First-principles data

According to HSE06 hybrid DFT, monoclinic C5H9NOS (P21/c, monoclinic) has a calculated VBM–CBM gap of 5.05 eV.

According to r2SCAN+U+rVV10, FeAmI6 (C2/m) has a magnetic moment of 0.12 μB/atom.

According to r2SCAN+rVV10, K2AtBr (R-3m) has an electric field gradient (EFG) Vzz at bromine nuclei of -2.30 ×10²¹ V/m², an EFG asymmetry parameter η at the Br site of 0.00, a magnitude of e²qQ/h at the Br site of 17.2 MHz and a position of the highest-frequency peak in the bromine NQR spectrum of 8.59 MHz.

At the r2SCAN meta-GGA level, tetragonal SrRh2SiAs (I4mm, tetragonal) shows a 450 nm reflectance of 44 %, a 550 nm reflectance of 45 %, a 633 nm reflectance of 50 % and a 650 nm reflectance of 51 %.

At the r2SCAN+U+rVV10 level, RbMn2PuBr8 (P-3) shows a formation enthalpy of -1.53 eV per atom.

At the r2SCAN+rVV10 level, monoclinic CeY2In3Te6 (C2/m, monoclinic) shows a ⟨V_Bader⟩(Ce) of 22.8 Å3, a ⟨V_Bader⟩(Y) of 16.8 Å3, a ⟨V_Bader⟩(In) of 29.8 Å3 and a ⟨V_Bader⟩(Te) of 43.9 Å3.

According to r2SCAN+rVV10, triclinic C6H11BrN2O (P-1, triclinic) has an electron density-of-states effective mass of 11 m_e, a conduction-band effective DOS at room temperature of 8.8e+20 cm^-3, an energy offset of the second conduction band from the first of 0.07 eV, a hole mass of 4.5 m_e, a density of states effective mass of holes of 5.1 m_e and a valence-band effective DOS at room temperature of 2.8e+20 cm^-3.

At the HSE06 hybrid DFT level, rhombohedral TlLaSeS (R3m, rhombohedral) shows a calculated VBM–CBM gap of 2.35 eV.

At the r2SCAN+rVV10 level, tetragonal In2GeTe (I-42d, tetragonal) shows an electron effective mass in the ab plane of 0.025 m_e and a me* along c of 0.032 m_e.

According to r2SCAN meta-GGA, orthorhombic V6MoMn5 (Immm, orthorhombic) has a volume per atom of 13.4 Å^3/atom.

At the r2SCAN+rVV10 level, trigonal PuBrCl (P3m1, trigonal) shows a volume-normalized absorption cross section of a small nanosphere in water (400–700 nm) of 13 μm²/μm³ and a volume-normalized absorption cross section of a small nanosphere in water (700–1350 nm) of 16 μm²/μm³.

According to r2SCAN+rVV10, monoclinic RbSnCl2F (P21/m, monoclinic) has a Sn–F nearest-neighbor distance of 2.04 Å, a Sn–Cl nearest-neighbor distance of 2.83 Å and a Rb–F nearest-neighbor distance of 2.84 Å.